Simulation summary

NbBe4 (I4/mmm) by r2SCAN meta-GGA → formation energy -0.22 eV per atom
CuHgInTe3 (Cm, no. 8), neutral V_Cu defect by r2SCAN meta-GGA → change of the net moment by a vacancy 0.00 μB